Calculated properties

[HSE06@PBE] (0001)-oriented α-Ga2O3 surface, 9.0 Å thick: ionization potential = 8.0 eV